When KAg2VO4 in I-42m is calculated with HSE, the length of lattice vector a is 5.831 angstrom, the lattice parameter c is 7.438 angstrom, the theoretical density is 4.856 g/cm^3, the mean NN distance is 2.015 angstrom and the minimum distance between any two atoms is 1.711 angstrom.

We ran r²SCAN on sodium replacing zirconium (NaZr) (next to 8 In and 4 Zr) in Zr$_4$AuIn$_3$ in P4/mmm, #123 (1 out of 16) and found that its length of lattice vector a is 3.153 angstrom, its lattice parameter c is 17.20 angstrom, its mean dopant–neighbour distance over the 12 closest atoms is 3.144 angstrom and its relative variation of the volume per atom is 0.269 %.

We ran r2SCAN+rVV10 on gallium replacing germanium (GaGe) (site 4 of 4) in Ge$_4$SSe$_3$ in P2$_1$, #4 (1 out of 16) and found that its length of lattice vector a is 7.440 angstrom, its unit cell dimension b is 4.561 angstrom, its lattice parameter c is 11.40 angstrom, its mean dopant–neighbour distance over the 3 closest atoms is 2.569 angstrom and its relative variation of the volume per atom is -0.904 %.

We ran r²SCAN on Ta substituting for Nb in NbMo7 in P4/mmm (1 in 4) and found that its length of lattice vector a is 4.477 angstrom, its lattice parameter c is 6.337 angstrom, its mean dopant–neighbour distance over the 8 closest atoms is 2.755 angstrom and its relative variation of the volume per atom is 0.002 %.

We ran r²SCAN on the point defect Sb_Te (site 3 of 4) in Cd₆SSeTe₄ in P3m1 (1 in every 12 substituted) and found that its length of lattice vector a is 4.490 angstrom, its lattice parameter c is 22.22 angstrom, its mean dopant–neighbour distance over the 4 closest atoms is 2.756 angstrom and its relative variation of the volume per atom is -0.265 %.

We ran r²SCAN on Mo5RuAl2 in P-4m2 and found that its length of lattice vector a is 4.914 angstrom and its lattice parameter c is 4.939 angstrom.

We ran r²SCAN on silver replacing copper (AgCu) in Pt$_2$CuAl in Pmmm, #47 (1 out of 8) and found that its length of lattice vector a is 2.848 angstrom, its unit cell dimension b is 3.447 angstrom, its lattice parameter c is 5.678 angstrom, its mean dopant–neighbour distance over the 12 closest atoms is 2.766 angstrom and its relative variation of the volume per atom is 1.371 %.

When iron replacing iridium (FeIr) (13-fold site) in Ti$_2$Ir$_6$B in P4/mmm, #123 (1 out of 24) is calculated with r²SCAN, the length of lattice vector a is 3.992 angstrom, the lattice parameter c is 7.766 angstrom, the mean distance between the dopant and the closest atom is 1.923 angstrom and the relative variation of the volume per atom is -0.475 %.

When cadmium replacing lithium (CdLi) in Li$_2$CaGe in Fm$\bar{3}$m, #225 (1 out of 32) is calculated with r²SCAN, the length of lattice vector a is 6.609 angstrom, the mean dopant–neighbour distance over the 8 closest atoms is 2.950 angstrom and the relative variation of the volume per atom is 0.868 %.

We ran r²SCAN on antimony replacing iron (SbFe) in ferric oxide in R$\bar{3}$c, #167 (1 out of 16) and found that its length of lattice vector a is 5.112 angstrom, its lattice parameter c is 13.84 angstrom, its mean dopant–neighbour distance over the 6 closest atoms is 1.995 angstrom and its relative variation of the volume per atom is 20.84 %.

When sulfur replacing oxygen (SO) (site 3 of 3) in Cs$_3$ReO$_5$ in Cmcm, #63 (1 out of 20) is calculated with HSE, the length of lattice vector a is 9.887 angstrom, the unit cell dimension b is 8.968 angstrom, the lattice parameter c is 9.333 angstrom and the relative variation of the volume per atom is 3.530 %.

When manganese replacing nickel (MnNi) (site 3 of 4) in Ni$_4$In$_3$Bi$_3$ in Pm, #6 (12.5% Mn-doped) is calculated with GGA-PBEsol, the length of lattice vector a is 5.029 angstrom, the unit cell dimension b is 4.172 angstrom, the lattice parameter c is 9.685 angstrom, the mean dopant–neighbour distance over the 7 closest atoms is 2.775 angstrom and the relative variation of the volume per atom is 1.794 %.

We ran GGA-PBEsol on Tl$_2$HfCl$_4$Br$_2$ in C2/m, #12 and found that its length of lattice vector a is 12.59 angstrom, its unit cell dimension b is 6.967 angstrom, its lattice parameter c is 7.137 angstrom, its theoretical density is 5.721 g/cm^3, its mean NN distance is 2.660 angstrom and its lattice parameter β (conventional cell) is 124.5 °.

We ran r²SCAN on iridium replacing calcium (IrCa) in K2NiF4-type dicalcium silicate in I4/mmm, #139 (1 out of 10) and found that its length of lattice vector a is 3.544 angstrom, its lattice parameter c is 11.87 angstrom, its mean dopant–neighbour distance over the 9 closest atoms is 2.508 angstrom and its relative variation of the volume per atom is 0.163 %.

We ran r²SCAN on Y$_3$RhAl$_3$Sn$_2$ in P$\bar{6}$2m, #189 and found that its length of lattice vector a is 7.220 angstrom, its lattice parameter c is 4.341 angstrom, its theoretical density is 5.830 g/cm^3, its mean NN distance is 2.794 angstrom and its minimum distance between any two atoms is 2.686 angstrom.

Experiment gives FeF2 (rutile, P42/mnm) a density of 4.28 g/cm³. We ran GGA-PBEsol on iron(II) fluoride in C2/m, #12 (remark: not the ground state) and found that its length of lattice vector a is 15.42 angstrom, its unit cell dimension b is 2.824 angstrom, its lattice parameter c is 5.090 angstrom, its theoretical density is 4.224 g/cm^3, its mean NN distance is 2.023 angstrom and its lattice parameter β (conventional cell) is 92.96 °.

When gold replacing platinum (AuPt) (site 3 of 4) in MnFe$_4$Pt$_4$Ni in P4mm, #99 (12.5% Au-doped) is calculated with r²SCAN (remark: not the ground state), the length of lattice vector a is 2.737 angstrom, the lattice parameter c is 18.29 angstrom, the mean dopant–neighbour distance over the 12 closest atoms is 2.737 angstrom and the relative variation of the volume per atom is 0.755 %.

We ran r²SCAN on zirconium replacing yttrium (ZrY) (6-fold site) in Y$_7$RuI$_{12}$ in R$\bar{3}$, #148 (1 out of 14) and found that its length of lattice vector a is 15.64 angstrom, its lattice parameter c is 10.57 angstrom, its mean dopant–neighbour distance over the 6 closest atoms is 3.038 angstrom and its relative variation of the volume per atom is -2.542 %.

When manganese replacing ruthenium (MnRu) in LaYRu$_4$ in F$\bar{4}$3m, #216 (1 out of 16) is calculated with GGA-PBEsol, the length of lattice vector a is 7.529 angstrom, the mean dopant–neighbour distance over the 6 closest atoms is 2.605 angstrom and the relative variation of the volume per atom is -0.198 %.

We ran r²SCAN on silicon replacing tellurium (SiTe) in stannite-type Cu$_2$CdSnTe$_4$ (1 out of 16) and found that its length of lattice vector a is 6.201 angstrom, its lattice parameter c is 12.35 angstrom, its mean dopant–neighbour distance over the 4 closest atoms is 2.453 angstrom and its relative variation of the volume per atom is -1.902 %.

We ran r²SCAN on a Hg-on-Al substitution (site 1 of 2) in ordered In₀.₅Ga₀.₅AlS₃ in R3 (1 in every 6 substituted) and found that its length of lattice vector a is 6.247 angstrom, its lattice parameter c is 16.98 angstrom, its mean dopant–neighbour distance over the 6 closest atoms is 2.706 angstrom and its relative variation of the volume per atom is 2.918 %.

We ran r²SCAN on lead replacing niobium (PbNb) in A15 Nb$_3$Pt (1 out of 24) and found that its length of lattice vector a is 5.189 angstrom, its mean dopant–neighbour distance over the 14 closest atoms is 3.063 angstrom and its relative variation of the volume per atom is 1.013 %.

When cadmium oxide in P3m1, #156 is calculated with r²SCAN, the length of lattice vector a is 3.620 angstrom and the lattice parameter c is 17.23 angstrom.

When Cr$_2$Ir$_2$C in C2/m, #12 is calculated with GGA-PBEsol, the length of lattice vector a is 4.704 angstrom, the unit cell dimension b is 2.715 angstrom, the lattice parameter c is 8.875 angstrom, the theoretical density is 14.90 g/cm^3, the mean NN distance is 2.197 angstrom and the mean bond length at the Ir site for 12-fold coordination is 2.708 angstrom.